Calculated properties

formula	space group	functional	remark	net magnetization [Bohr magnetons per atom]
NaAl₅Ti₂O₁₂	Pbam	HSE	-	0.00
Li2Zn3Ge6O16	P21	r²SCAN	-	0.00
ZrRh₂Au	P4/mmm	r²SCAN	the magnetic order is undecided	0.09
Ba₂PtO₃	Immm	r²SCAN	-	0.00
Bi₈Al₁₆Se₃₁S	P1	HSEsol	-	0.00
YIr₂O₆	P-31m	r²SCAN	-	0.00
GaSiO₃	C2/c	r²SCAN	-	0.00
Ag₃BiTe₄	C2/m	r2SCAN+rVV10	-	0.00
Fe₇InN₂	Fm-3m	r²SCAN	-	1.76
Ho₂PdO₄	Cmce	r²SCAN	4f moments left out	0.00
MnRh₅	Cmmm	r²SCAN	-	0.33
Sc₂Ta₃Ge₄	P2₁/c	r2SCAN+rVV10	-	0.00
ThCo₂Ni₃	Cmmm	r²SCAN	-	0.57
Dy₂Re₂Si₂B	C2/m	r²SCAN	4f moments left out	0.00
Cd₈Zn₃RhTe₁₂	P1	r2SCAN+rVV10	-	0.00
CaSn₄Te₅	I4/m	r²SCAN	-	0.00
LaPr3Co8Sb8	P4/mmm	r²SCAN	4f moments left out; the magnetic order is undecided	0.00
Zr5Sn3Si	P63/mcm	r²SCAN	-	0.00
Sc₂TiPt₃	P4/mmm	r²SCAN	-	0.00
MgMnO₃	R-3	r2SCAN+rVV10	-	0.00
CuCrAs₂S₆	P-31c	r2SCAN+rVV10	the magnetic order is undecided	0.00
Cu₂MnSe₄	Imma	r²SCAN	-	0.40
FeSc₂₄Se₂₃S₂₄	P1	r²SCAN	-	0.00
Sr₃IrZn₃	C2/m	r²SCAN	-	0.00
Na₂NbI₆	P321	r2SCAN+rVV10	-	0.11
Zr27PTe26	P-6m2	r²SCAN	-	0.00
K₂C₂O₄ (potassium oxalate)	P2₁/c	r2SCAN+rVV10	-	0.00
TlBi₂Te₄	R-3m	r2SCAN+rVV10	-	0.00
MgSc6S8	P-1	r²SCAN	-	0.00
Y₂Ru₂O₇ (yttrium ruthenate)	Fd-3m	r2SCAN+U	the magnetic order is undecided	0.00
Sb4SeS2	R-3m	r2SCAN+D4	-	0.00
HfZr₂₇Ti₂₆C₅₄	P-1	r²SCAN	-	0.00